According to r2SCAN and r2SCAN+rVV10, SrInAlS4 (space group Cmcm) has a highest infrared-active longitudinal optical mode frequency of 496 cm-1. At the r2SCAN and r2SCAN+rVV10 level, HgCd2Te3 (space group Cmc21) shows a highest infrared-active longitudinal optical mode frequency of 161 cm-1. According to r²SCAN, natroxalate (disodium oxalate) has a highest infrared-active longitudinal optical mode frequency of 1742 cm-1. According to r2SCAN and r2SCAN+rVV10, lithium tartrate (space group No. 20) has a highest infrared-active longitudinal optical mode frequency of 3262 cm-1. According to r2SCAN and r2SCAN+rVV10, SrCd2Sb2 (space group No. 164) has a highest infrared-active longitudinal optical mode frequency of 164 cm-1. According to r²SCAN, Ba2IrTaO6 (space group Fm-3m) has a highest infrared-active longitudinal optical mode frequency of 712 cm-1. At the r2SCAN and r2SCAN+rVV10 level, NaCl-type barium sulphide shows a highest infrared-active longitudinal optical mode frequency of 258 cm-1. Measurements on BaS (Fm-3m) find a zone-centre LO phonon of 230 cm⁻¹ (NaCl type). According to r2SCAN and r2SCAN+rVV10, BaLaCuSe3 (space group Cmcm) has a highest infrared-active longitudinal optical mode frequency of 222 cm-1. At the r2SCAN and HSE06 level, Sr2CuF6 (space group No. 64) shows a highest infrared-active longitudinal optical mode frequency of 558 cm-1. According to r²SCAN, Mg2ZnCrN4 (space group No. 121) has a highest infrared-active longitudinal optical mode frequency of 864 cm-1. At the r²SCAN level, spinel zinc indate shows a highest infrared-active longitudinal optical mode frequency of 578 cm-1. According to r²SCAN, α-PbO2-type GeO2 (space group Pbcn) has a highest infrared-active longitudinal optical mode frequency of 807 cm-1. According to r²SCAN, chalcopyrite ZGP has a highest infrared-active longitudinal optical mode frequency of 401 cm-1. At the r²SCAN level, IrF3 (space group R-3c) shows a highest infrared-active longitudinal optical mode frequency of 601 cm-1. According to r2SCAN and r2SCAN+rVV10, HgCd4S5 (space group R3m) has a highest infrared-active longitudinal optical mode frequency of 299 cm-1. At the r²SCAN level, PbPdSi(P2O7)2 (space group No. 11) shows a highest infrared-active longitudinal optical mode frequency of 1269 cm-1. At the r2SCAN and r2SCAN+rVV10 level, HgP2 (space group R3m) shows a highest infrared-active longitudinal optical mode frequency of 539 cm-1. At the r2SCAN+U and HSE06 level, Mn2GaCrO6 (space group P1) shows a highest infrared-active longitudinal optical mode frequency of 736 cm-1. According to r²SCAN, Sc4Ti3O12 (space group No. 1) has a highest infrared-active longitudinal optical mode frequency of 805 cm-1. At the r2SCAN and r2SCAN+rVV10 level, ordered Ga0.5Al0.5Cl2 (space group No. 52) shows a highest infrared-active longitudinal optical mode frequency of 530 cm-1. At the r2SCAN and r2SCAN+rVV10 level, Sr2AlSbTe5 (space group No. 36) shows a highest infrared-active longitudinal optical mode frequency of 354 cm-1. At the r²SCAN level, lanthanum disilicate (space group No. 14) shows a highest infrared-active longitudinal optical mode frequency of 1082 cm-1. According to r²SCAN, potassium fluorotitanate (space group No. 186) has a highest infrared-active longitudinal optical mode frequency of 671 cm-1. According to r²SCAN, Cd2(SO4)(OH)2 (space group No. 15) has a highest infrared-active longitudinal optical mode frequency of 3674 cm-1. At the r²SCAN level, Li2B2S5 (space group No. 63) shows a highest infrared-active longitudinal optical mode frequency of 957 cm-1. At the r²SCAN level, NaBeAs (space group No. 194) shows a highest infrared-active longitudinal optical mode frequency of 621 cm-1. At the r²SCAN level, MgZr(BO3)2 (space group No. 148) shows a highest infrared-active longitudinal optical mode frequency of 1396 cm-1. At the r²SCAN level, SrZr(PO4)2 (space group No. 2) shows a highest infrared-active longitudinal optical mode frequency of 1218 cm-1. At the r2SCAN and r2SCAN+rVV10 level, TlF (space group P4/nmm) shows a highest infrared-active longitudinal optical mode frequency of 346 cm-1. According to r2SCAN and HSE06, Ca2RuF8 (space group No. 12) has a highest infrared-active longitudinal optical mode frequency of 731 cm-1. At the PBEsol+U level, nickel metavanadate (space group No. 2) shows a highest infrared-active longitudinal optical mode frequency of 1023 cm-1. At the r2SCAN and r2SCAN+rVV10 level, Ba5Ga4Te4S7 (space group Imm2) shows a highest infrared-active longitudinal optical mode frequency of 393 cm-1.